Q: What does r²SCAN+D3(BJ) give for In6Ga2Te3Se5 in Pm?
A: The average volume per atom is 30.7 Å³/atom.